{"compound": "PtCo2CuAl4", "space_group": "No. 139", "method": "DFT (PBEsol)", "reflectance at 589 nm [%]": 41.46, "refractive index at 589 nm": 3.142, "extinction coefficient at 589 nm": 2.077, "refractive index at 193 nm": 1.694, "extinction coefficient at 193 nm": 2.285}
{"compound": "SrTeF6", "space_group": "No. 12", "system": "(010) surface plane, slab thickness = 9.5 Å", "method": "r²SCAN+D3(BJ)+SOC", "electron affinity [eV]": 3.0}
{"compound": "Pt6AgIn", "space_group": "No. 123", "system": "Ni-for-Ag substitution, site fraction 1/4", "method": "hybrid DFT (HSE06)", "density of states within about 0.4 eV of the Fermi level [states/eV per atom]": 0.675}
{"compound": "HfU3N4", "space_group": "No. 221", "method": "DFT (PBEsol)", "formation energy [eV/atom]": -1.5}
{"compound": "HfZrCS", "space_group": "P-3m1", "system": "neutral C interstitial, 32-atom cell", "method": "r²SCAN+D3(BJ)+SOC", "density of states within about 0.4 eV of the Fermi level [states/eV per atom]": 0.236}
{"compound": "Hf3Rh2In3", "space_group": "No. 189", "system": "Pt-for-Rh substitution, site fraction 1/6", "method": "DFT (r2SCAN)", "lattice constant a [Å]": 7.412, "lattice constant c [Å]": 3.309, "mean distance from the doped site to its 11 nearest neighbours [Å]": 2.924, "change in volume per atom [%]": 0.568}
{"compound": "La2Pd2In", "space_group": "No. 127", "system": "neutral La vacancy, supercell size: 30 atoms, reference: pure elements", "method": "DFT (PBEsol)", "formation energy [eV]": 3.5}
{"compound": "CaCu2O3", "space_group": "No. 59", "system": "Rh-for-Cu substitution, x_Rh = 25%", "method": "LDA+U", "density of states within about 0.4 eV of the Fermi level [states/eV per atom]": 0.454}